Calculated properties

rock-salt tin monophosphide (Fm3̄m, cubic) by LAK (remark: doubtful) => density of states within about 0.4 eV of the Fermi level 0.298 states/eV per atom
β-tin-type indium antimonide (I4̄m2, tetragonal), neutral indium-site vacancy (V_In), supercell of 32 atoms by PBEsol (remark: doubtful) => density of states within about 0.4 eV of the Fermi level 0.419 states/eV per atom
HfZrVN₃ (P3m1, trigonal) by PBEsol (remark: doubtful) => density of states within about 0.4 eV of the Fermi level 0.515 states/eV per atom
Ta7TiC8 (Pmmm), W substituting for Ta (site 3 of 4), 14.3% W by LDA => density of states within about 0.4 eV of the Fermi level 0.338 states/eV per atom
SnSi₅Ge₅C (Pm, monoclinic), antimony at the silicon position (Sb_Si) (site 1 of 5), 1 out of 10 by GFN1-xTB (tight binding) => density of states within about 0.4 eV of the Fermi level 0.198 states/eV per atom
Mn₆Ga₂CN (P4/mmm, tetragonal) by PBE => density of states within about 0.4 eV of the Fermi level 0.829 states/eV per atom, spin polarisation near the Fermi level -25.46 %, largest spin moment on one atom 1.332 μB
TiNbAl₆ (C2/m, monoclinic), zinc at the aluminum position (Zn_Al) (next to 8 Al, 1 Nb and 3 Ti), 1 out of 18 by TPSS => density of states within about 0.4 eV of the Fermi level 0.355 states/eV per atom
Hf₂ZrCN₂ (P3m1, trigonal), molybdenum at the hafnium position (Mo_Hf) (next to 3 C and 3 N), 1 out of 8 by r2SCAN => density of states within about 0.4 eV of the Fermi level 0.268 states/eV per atom
CoNiSi4 (R-3m), Ge substituting for Si (10-fold site), 1 in 16 by LDA => density of states within about 0.4 eV of the Fermi level 0.205 states/eV per atom
AuCuSn₂ (P6̄m2, hexagonal), neutral tin-site vacancy (V_Sn) (next to 6 Au), supercell of 32 atoms by PBE => density of states within about 0.4 eV of the Fermi level 0.345 states/eV per atom
WGeSi (Cm, monoclinic), gallium at the germanium position (Ga_Ge) (site 2 of 5), 1 out of 15 by PBE => density of states within about 0.4 eV of the Fermi level 0.219 states/eV per atom
Ru₅Ir (R32, rhombohedral), neutral iridium-site vacancy (V_Ir), supercell of 24 atoms by rSCAN => density of states within about 0.4 eV of the Fermi level 0.904 states/eV per atom
LaCd₄ (Fmmm, orthorhombic) by PBEsol => density of states within about 0.4 eV of the Fermi level 0.672 states/eV per atom
TaNbC (P3m1, trigonal) by LDA => density of states within about 0.4 eV of the Fermi level 0.386 states/eV per atom
Zn₄ZrP₂As₂ (P4/mmm, tetragonal) by PBEsol => density of states within about 0.4 eV of the Fermi level 0.175 states/eV per atom
MgNi₄S₈ (R3̄m, rhombohedral), zinc at the nickel position (Zn_Ni) (site 2 of 2), 1 out of 8 by PBE (remark: doubtful) => density of states within about 0.4 eV of the Fermi level 0.361 states/eV per atom